low-density amorphous InGaZnO4 (5.24 g/cm³), O atom (bonded to 1 In and 2 Ga at 1.89 to 2.10 Å), melt-quench model no. 7, without defects by HSE06 on r²SCAN geometries (remark: such values missed their lab check; a learned potential made the glass) → ¹⁷O quadrupole coupling C_Q (eQV_zz/h) 5.89 MHz
hydrogen-modified NiSi(010) (initially bare, 28.3 adsorbed H/nm², Pnma indexing with b as the smallest lattice constant), simulation cell with a 1.13 nm² cross-section parallel to the surface by r²SCAN+rVV10 (remark: a rebuilt layer, which a real surface needn't reach; the starting surface has a lower form) → average Bader atomic charge before the modification, for lifted surface Si bonded to 4 of the added H 0.29 e, mean q_Bader(Si) after modification, lifted surface Si bonded to 4 added H atoms 2.41 e, average pre-modification Si–Ni bond distance over the unbroken backbonds of lifted surface Si coordinated to 4 added H 2.307 Å, ⟨d(Si–Ni)⟩ after modification (unbroken back bonds, lifted surface Si bound to 4 added H) 2.346 Å
4H-SiC (P63mc), Be on C's site, on the 2a site with 4 Si neighbours at a mean 1.89 Å by r²SCAN with HSE06 band edges (remark: an unsure finite-size correction; the host's gap may be too narrow) → ε(4+/3+) − Ev 0.75 eV, Ec − ε(4+/3+) 2.38 eV, ε(3+/+) − Ev 0.98 eV, Ec − ε(3+/+) 2.16 eV
substitutional Al on the Zr site with a paired O vacancy at the 180° domain boundary on the (010) plane in polar Pca2₁ ZrO2, Pbca-type DW (tetragonal-mode reversal, no polar-layer shift), charge state +1, complex at (0, 0, 0) and (0.25, -0.25, -0.25) of the nonpolar parent, 3-coordinate O site, 54 Å² of DW per complex, DW migration with O crossing the cation plane by PBEsol on r²SCAN+rVV10 geometries (remark: not checked against measurements; the defect partly reverses its neighbours; a lower path may be missing; a well on the path isn't counted; uncorrected for its images' field, which can attract the wall) → overall activation energy for the domain wall to cross the defect, easier direction 1.052 eV, ΔE_barrier for the DW to pass the defect, overall, harder direction 1.522 eV
YZnSn (P6_3/mmc), r²SCAN geometry by r²SCAN+SOC + Boltzmann transport with a constant mean free path (remark: not checked against measurements) → three-axis average of the transverse orbital MR at a field-mean free path product of 100 T nm 2.8 %, three-axis average of the transverse orbital MR at a field-mean free path product of 1000 T nm 61 %, longitudinal orbital MR (three-axis average, field × mean free path = 100 T nm) 0.37 %, longitudinal orbital MR (three-axis average, field × mean free path = 1000 T nm) 4.4 %
gas-phase dissociative electron attachment e⁻ + Ti(NMe2)(OH) → Ti(NMe2) + OH⁻ by r²SCAN-D4//ωB97X-D3(BJ) (remark: not checked against measurements; a ground state's spin is unsure) → thermochemical onset at 0 K 3.59 eV
quartz (SiO2) (P3_221), F interstitial defect paired with a F interstitial defect, charge -1, spin 1/2, about C1 symmetry, nucleus: F with 1 Si at 1.66 Å, part of the defect, 3.49 Å from the atom with the most spin by HSE06 (remark: this charge is never the stable one; HSE06, which gave the structure, may spread the hole too far; in a test radical the isotropic part was over 25% off the all-electron value) → Fermi contact hyperfine constant for ¹⁹F 1.49 MHz, anisotropic ¹⁹F hyperfine constant b (A∥ = a + 2b) 20.2 MHz
P at the Σ5 (310)[001] symmetric tilt grain boundary in fcc Ir, 1.07 solute atoms per nm² by r2SCAN (remark: this method missed its lab check) → ΔE_seg of the lowest-energy segregation site vs. the most stable bulk Ir site (negative = favourable) -2.36 eV
TiO2(101) (anatase, clean surface), Cl atom (in Cl2Hf; bonded to Hf) of the adsorbed product of the step HfCl3* → HfCl2* + Cl* (earlier: HfCl4 dissociates at its bond to Cl), at a coverage of 0.86/nm² by PBEsol ΔSCF on r²SCAN+rVV10 geometries (remark: its lab check passed, but had no case like this; the product may have lower forms) → Cl 2p3/2 binding energy (referenced to the vacuum level of the adsorbate-free surface, calibrated to one measured line) 203.96 eV
reactant complex of the gas-phase protolysis Ir(MeCp)(chd) + HCOOH → Ir(HCOO)(chd) + MeCpH, singlet; MeCpH: 1-methylcyclopentadiene, chd: 1,3-cyclohexadiene by PBE0-D3(BJ)//ωB97X-D3(BJ) (remark: not checked against measurements) → H − H(separated reactants) at 298 K -30.9 kJ/mol
α-Al2O3, N substitutional on O by r2SCAN (remark: this charge state isn't settled) → Bader charge of the N atom in charge state +5 0.54 e, Bader charge of the N atom in charge state +4 0.14 e, Bader charge of the N atom in charge state +1 -1.18 e, Bader charge of the N atom in charge state 0 -1.77 e, Bader charge of the N atom in charge state -1 -2.44 e
gaseous SnMe3(O2CH)⁻, doublet, rearranged, anion of: (formato)trimethyltin by ωB97X-D3(BJ) → zero point energy (ZPE) 3.488 eV
Si(100)-(2×1), with one H on each dimer atom, band of the twist of CH2 bonded to two C (one mode per cell) at the reacting site after the step Si-H* + Si(nPr)(OMe)3 → Si-Si(nPr)(OMe)2* + MeOH, 1.2 nm² cell by rev-vdW-DF2 (remark: the product may have lower forms) → harm. freq. 1279 cm-1
interstitial O at the (10 -6 -4 1)/(8 -6 -2 -9) asymmetric grain boundary (70°) of hcp Ru, stability rank 3 (of 137 sites, from the most stable down) by ML interatomic potential, 0.99 solute atoms per nm² of area by r2SCAN → shortest O-Ru contact 2.00 Å, Bader charge of the O solute -0.97 e, O solute Voronoi volume 11.5 Å3
Hf0.5Zr0.5O2:Be (Pca2₁, 3.12% cation-site substitution, 1.56% of O sites vacant for charge balance), stress-free, Zr16Hf15BeO63 SQS supercell, one configuration by HSE06 (remark: not checked against measurements) → theoretical band gap (counting any defect levels) 5.5 eV
amorphous Si3N4 with NH2 and NH surface densities of 4.3 and 4.3 nm⁻², respectively, C atom (in C4H8O; bonded to H, O and C, and to N of the surface) of reacted butanal (inserted into a surface Si-N bond), at a coverage of 0.86/nm² by PBEsol ΔSCF on r²SCAN+rVV10 geometries (remark: not checked against measurements; one small patch, and a learned potential made the glass; the surface is metastable, as it has a lower form; other products may be lower) → core-level C 1s binding-energy shift (relative to C bonded to H, O and C in gaseous butanal) -2.67 eV
gaseous ScMe3, name: trimethylscandium by B2GP-PLYP-D3(BJ)//ωB97X-D3(BJ) (remark: not checked against measurements) → vertical ionization potential 8.80 eV, IE_ad 8.09 eV, E(neutral) − E(anion) with both at the neutral equilibrium geometry 0.44 eV, EA (adiabatic) 0.65 eV, vertical detachment energy (VDE) of the anion 0.76 eV
wurtzite GaN, Ga monovacancy paired with an O substitutional on N, charge -1, spin 1/2, about C1 symmetry, nucleus: N with 4 Ga at 1.94 to 1.96 Å, 2.97 Å from the atom with the most spin by DD-PBE0 on HSE06 geometries → ¹⁴N isotropic hyperfine coupling constant 4.08 MHz, ¹⁴N dipolar HFCC A_dip (A∥ = A_iso + 2A_dip) 2.05 MHz, ¹⁴N quadrupole coupling constant e²qQ/h -0.07 MHz, Voronoi spin population of the atom 0.036 electrons
non-crystalline In-Zn oxide of metal composition In:Zn = 1:1, O atom (bonded to 2 In and 1 Zn; 3.75 Å from the defect) at interstitial H (charge -1; as a hydroxyl; nearest metals Zn at 2.4 Å, Zn at 2.4 Å, Zn at 2.5 Å, In at 2.7 Å and In at 3.0 Å) by r2SCAN (remark: such values missed their lab check; a learned potential made the glass; it may ionize in a larger cell; metals trap two of the electrons, and in HSE06 such forms are almost never as stable as charge +1) → ¹⁷O quadrupole coupling C_Q (eQV_zz/h) 5.15 MHz, quadrupolar asymmetry parameter ηQ 0.68
near-interface carbon interstitial in SiO2/4H-SiC(11-20), 6.4 Å into the 4H-SiC from interface 1, bonded to 1 C + 2 Si at charge +2, bonded to 1 C + 3 Si at charge -2, Fermi level at the VBM of 4H-SiC, against graphite by r2SCAN (remark: one site in one model; not checked against measurements) → defect formation energy in charge state +2 4.62 eV, defect formation energy in charge state +1 5.19 eV, defect formation energy in charge state 0 6.39 eV, defect formation energy in charge state -1 8.48 eV, defect formation energy in charge state -2 10.86 eV
non-crystalline Ga-Zn oxide of metal composition Ga:Zn = 5:1, O atom (bonded to 4 Ga; to 3 Ga without the defect; 3.47 Å from the defect) at an O vacancy holding one H (charge -1; as H on metal; the missing O was bonded to 3 Ga; nearest metals Ga at 1.5 Å, Ga at 1.7 Å, Ga at 2.1 Å, Ga at 3.2 Å and Ga at 3.4 Å) by HSE06 on r²SCAN geometries (remark: such values missed their lab check; a learned potential made the glass; metals trap two of the electrons, and in HSE06 such forms are almost never as stable as charge +1) → ¹⁷O quadrupole coupling C_Q (eQV_zz/h) -2.96 MHz
amorphous Al2O3 on amorphous SiO2, O vacancy (charge 0; 4.4 Å into the amorphous Al2O3 from the interface; nearest its centre are Al at 1.2 Å, Al at 1.6 Å and O at 2.2 Å) in a stack by PBEsol on HSE06 geometries (remark: atoms' shifts narrowly missed their lab check; one small model of the interface; includes a wider rearrangement of the stack; atoms move off their sites) → defect-induced initial-state Al 2p CLS of a single atom at 1.2 Å from the centre of the defect 0.24 eV, defect-induced initial-state Al 2p CLS of a single atom at 1.6 Å from the centre of the defect 0.04 eV, defect-induced O 1s core-level binding energy shift (initial-state approximation, single atom at 2.2 Å from the defect centre, lower-valued of 2 groups there) -0.24 eV, defect-induced initial-state O 1s binding-energy shift for one atom 2.2 Å from the defect center (higher-valued of 2 site types at that distance) 0.80 eV, defect-induced initial-state Al 2p CLS of a single atom at 2.2 Å from the centre of the defect 0.46 eV, defect-induced initial-state O 1s CLS of a single atom at 2.7 Å from the centre of the defect 0.50 eV
transition state of the gas-phase oxidative addition Rh(acac)(cod) + Si2H6 → Rh(SiH3)2(acac)(cod), singlet path; acac: acetylacetonate, cod: 1,5-cyclooctadiene by ωB97X-D3(BJ) → imaginary frequency magnitude 134 cm-1, Σq_Hirshfeld (atoms of reactant 1) 0.13 e
gaseous BaH⁻, singlet, anion of: barium monohydride by ωB97X-D3(BJ) → r(Ba-H) 2.342 Å